At the HSE06 on r²SCAN geometries level, a Ga atom (neighbours O at 1.92, 1.95, 2.06 and 2.09 Å; H at 1.54 Å; nearest metal Ga at 3.02 Å; 1.54 Å from the defect) at an O vacancy holding one H (charge -1; as H on metal; the missing O was bonded to 3 Ga; nearest metals Ga at 1.6 Å, Ga at 1.7 Å, Ga at 2.1 Å, Ga at 3.2 Å and Ga at 3.6 Å) in amorphous Ga-Zn oxide (Ga:Zn = 5:1) (remark: such values missed their lab check; a learned potential made the glass; metals trap two of the electrons; the sign means little, as η is near 1) shows a quadrupole interaction constant C_Q of the ⁷¹Ga nucleus of 22.4 MHz and a ηQ of 0.97. According to LAK on r²SCAN geometries, a Ga atom (bonded to 5 O; 3.69 Å from the defect) at an O vacancy holding one H (charge -1; as H on metal; the missing O was bonded to 3 Ga; nearest metals Ga at 1.4 Å, Ga at 1.7 Å, Ga at 2.1 Å, Ga at 3.1 Å and Ga at 3.5 Å) in Ga2O3 with an amorphous structure (remark: such values missed their lab check; a learned potential made the glass; metals trap two of the electrons; the sign means little, as η is near 1) has a quadrupole interaction constant C_Q of the ⁷¹Ga nucleus of -18.8 MHz. At the DFT-r2SCAN level, a Ga atom (bonded to 4 O at 1.80 to 1.87 Å) in amorphous In-Ga-O with In:Ga = 1:5 (melt-quench model no. 3, without defects) (remark: such values missed their lab check; a learned potential made the glass) shows a quadrupole interaction constant C_Q of the ⁷¹Ga nucleus of -23.0 MHz and a ηQ of 0.74. At the DFT-r2SCAN level, a Ga atom (bonded to 4 O at 1.83 to 1.87 Å) in amorphous In-Ga-O with In:Ga = 1:2 (melt-quench model no. 5, without defects) (remark: such values missed their lab check; a learned potential made the glass) shows a quadrupole interaction constant C_Q of the ⁷¹Ga nucleus of 26.3 MHz and a ηQ of 0.32.